Computed values

Crystal  System  Theory  Remark  Result
gaseous In(O)H⁻  doublet, anion of: hydridooxoindium  ωB97X-D3(BJ)  -  ZPE correction 0.149 eV
gaseous ZrCpMe2⁻  singlet, anion of: (cyclopentadienyl)dimethylzirconium  ωB97X-D3(BJ)  a ground state's spin is unsure  ZPE correction 4.047 eV
gaseous BrCN⁻  doublet, anion of: cyanogen bromide  ωB97X-D3(BJ)  -  ZPE correction 0.161 eV
gaseous Se(OMe)2⁺  doublet, cation of: dimethoxoselenium  ωB97X-D3(BJ)  -  ZPE correction 2.307 eV
gaseous MoI2⁻  sextet, anion of: molybdenum diiodide  ωB97X-D3(BJ)  -  ZPE correction 0.028 eV
gaseous RuH2(CO)2  name: dicarbonyldihydridoruthenium  ωB97X-D3(BJ)  -  ZPE correction 0.877 eV; smallest harmonic wavenumber 78 cm-1; highest harmonic frequency 2255 cm-1
gaseous Hf(NCO)⁺  singlet, cation of: (isocyanato)hafnium  ωB97X-D3(BJ)  -  ZPE correction 0.360 eV; smallest harmonic wavenumber 95 cm-1; highest harmonic frequency 2367 cm-1
gaseous Si(CH2Ph)F3⁻  doublet, anion of: (benzyl)trifluorosilane  ωB97X-D3(BJ)  the ion is at best metastable  ZPE correction 3.438 eV
gaseous IrCp(C2H4)⁻  doublet, anion of: (cyclopentadienyl)(ethylene)iridium  ωB97X-D3(BJ)  -  ZPE correction 3.670 eV
gaseous TiCp(OH)2⁺  singlet, cation of: (cyclopentadienyl)dihydroxotitanium  ωB97X-D3(BJ)  -  ZPE correction 3.045 eV
gaseous AlMe2(Me-amd)⁺  doublet, cation of: (N,N'-dimethylacetamidinato)dimethylaluminium  ωB97X-D3(BJ)  -  ZPE correction 5.509 eV
gaseous Si(vinyl)Cl  name: chloro(vinyl)silicon  ωB97X-D3(BJ)  -  ZPE correction 1.197 eV; smallest harmonic wavenumber 74 cm-1; highest harmonic frequency 3211 cm-1